Simulation summary

r2SCAN gives the (001) CaBe(CO3)2 surface (C2) a surface energy γ of 0.62 J/m².
r2SCAN+rVV10 gives the (11-26) surface of CsRb2TlAt4 (R-3m) a surface energy γ of 0.26 J/m².